Calculated properties

Pd₄Fe₃ (R3) | r2SCAN+rVV10 (remark: doubtful: the average over energy may be far from the value at the Fermi level itself, and can even change the other way) | density of states within about 0.2 eV of the Fermi level 0.712 states/eV per atom
AlAg₂Ti (Fm3̄m) | AM05 | density of states within about 0.2 eV of the Fermi level 0.547 states/eV per atom | mean Fermi velocity 4.123 10⁵ m/s | shear modulus (Hill average) 39.77 GPa | Young's modulus (Hill average) 108.3 GPa | elastic constant C11 144.7 GPa | elastic constant C12 124.3 GPa
GaCdSc (P6̄m2), on the lattice of ScAgGa | HSE06 | density of states within about 0.2 eV of the Fermi level 0.382 states/eV per atom | mean Fermi velocity 8.290 10⁵ m/s
MnPtSi2 (P21), no spin | vdW-DF-cx | density of states within about 0.2 eV of the Fermi level 0.859 states/eV per atom
Ir₃MoTa₄ (I4/mmm), on the lattice of Zr4MoIr3 | rev-vdW-DF2 (remark: doubtful: a control may not isolate what it is meant to, or may not be quite as described) | density of states within about 0.2 eV of the Fermi level 1.186 states/eV per atom
NiAg6 (R-3m) | rSCAN | density of states within about 0.2 eV of the Fermi level 0.364 states/eV per atom
La3Si4Sn2 (C2/m) | WC | density of states within about 0.2 eV of the Fermi level 0.559 states/eV per atom
Nb3ZnIn2 (P4/mmm), at 6 GPa | r2SCAN (remark: doubtful) | density of states within about 0.2 eV of the Fermi level 0.379 states/eV per atom
RuB (Immm) | optB88-vdW | density of states within about 0.2 eV of the Fermi level 0.327 states/eV per atom | mean Fermi velocity 5.947 10⁵ m/s
BaLi2Si (P63/mmc) | r2SCAN | density of states within about 0.2 eV of the Fermi level 0.187 states/eV per atom
Ti2MnNi2CoAl2 (P-4m2), on the lattice of Ti2MnRh2CoAl2 | PBEsol | density of states within about 0.2 eV of the Fermi level 0.679 states/eV per atom
Fe2Te3 (R-3) | LDA | density of states within about 0.2 eV of the Fermi level 0.967 states/eV per atom | spin polarisation near the Fermi level -9.72 % | largest spin moment on one atom 1.963 μB
Ni₂CoMoSi₅ (Imm2), +2% biaxial strain in the (100) plane, other dimensions held | PBEsol | density of states within about 0.2 eV of the Fermi level 0.591 states/eV per atom | energy relative to the unstrained cell 13.07 meV/atom | mean in-plane stress, positive in tension 7.651 GPa
Ti2Ag5 (R-3m), at 12 GPa | LAK | density of states within about 0.2 eV of the Fermi level 0.507 states/eV per atom
PdHfSb (P6̄2m) | AM05 | density of states within about 0.2 eV of the Fermi level 0.746 states/eV per atom
Zr₄Mg₅ (I4/mmm), -1% biaxial strain in the (110) plane | PBEsol | density of states within about 0.2 eV of the Fermi level 0.741 states/eV per atom | energy relative to the unstrained cell 1.236 meV/atom | mean in-plane stress, positive in tension -0.949 GPa
SnCo₂Pd₅ (I4/mmm) | LDA | density of states within about 0.2 eV of the Fermi level 1.012 states/eV per atom | spin polarisation near the Fermi level -70.69 % | largest spin moment on one atom 1.890 μB
NiTaTiSi₃ (Amm2) | PBEsol | density of states within about 0.2 eV of the Fermi level 0.586 states/eV per atom
CoFe7 (Fm-3m) | PBEsol (remark: doubtful) | density of states within about 0.2 eV of the Fermi level 1.482 states/eV per atom | spin polarisation near the Fermi level -5.79 % | largest spin moment on one atom 1.584 μB
Al₂Mo₅W (P4̄m2) | HSE06 | density of states within about 0.2 eV of the Fermi level 0.370 states/eV per atom
AuGe4P2 (C2/m) | HSE06 | density of states within about 0.2 eV of the Fermi level 0.230 states/eV per atom
Au5Cu3 (I4mm), at 2 GPa | HSE03 | density of states within about 0.2 eV of the Fermi level 0.246 states/eV per atom
Mn4NiC2As (P-6m2), -0.8% biaxial strain in the (11-20) plane | r2SCAN | density of states within about 0.2 eV of the Fermi level 0.533 states/eV per atom | spin polarisation near the Fermi level -35.29 % | largest spin moment on one atom 2.868 μB
Al₄Pt₂WTi (Pmm2) | rMS-RPBEl | density of states within about 0.2 eV of the Fermi level 0.501 states/eV per atom
Fe₂Sb₃ (R3̄c), -1.5% biaxial strain in the (0001) plane | HSE06 | density of states within about 0.2 eV of the Fermi level 0.281 states/eV per atom | spin polarisation near the Fermi level 23.84 % | largest spin moment on one atom 3.045 μB
Al₄Mo₃ (I4/mmm) | SOGGA | density of states within about 0.2 eV of the Fermi level 0.675 states/eV per atom
NbZrSe₄ (P2/m), +3% uniaxial strain along [001], other dimensions held | HSE06 | density of states within about 0.2 eV of the Fermi level 0.301 states/eV per atom
1T-niobium disulfide | r2SCAN+D3(BJ) | density of states within about 0.2 eV of the Fermi level 0.606 states/eV per atom | mean Fermi velocity 4.475 10⁵ m/s | shear modulus (Hill average) 33.34 GPa | Young's modulus (Hill average) 81.09 GPa | energy relative to the P63/mmc structure 21.21 meV/atom | Poisson's ratio (Hill average) 0.216
In2B3N4As (Imm2), +3% biaxial strain in the (001) plane | rev-vdW-DF2 (remark: doubtful: the k-mesh, or the interpolation on it, may be too coarse) | density of states within about 0.2 eV of the Fermi level 0.248 states/eV per atom
InNi₂ (Cmcm), -1.5% uniaxial strain along [100] | PBEsol | density of states within about 0.2 eV of the Fermi level 0.713 states/eV per atom | energy relative to the unstrained cell 0.564 meV/atom | uniaxial stress, positive in tension -0.793 GPa
SnTi₂S₃Se₃ (P3m1) | BEEF-vdW | density of states within about 0.2 eV of the Fermi level 0.192 states/eV per atom
Al₂CoPd₆ (Fmmm), +2% biaxial strain in the (001) plane | r2SCAN (remark: doubtful: the cells may be in different spin or electronic states, so their differences needn't come from the stated change) | density of states within about 0.2 eV of the Fermi level 0.428 states/eV per atom | spin polarisation near the Fermi level -30.81 % | largest spin moment on one atom 2.012 μB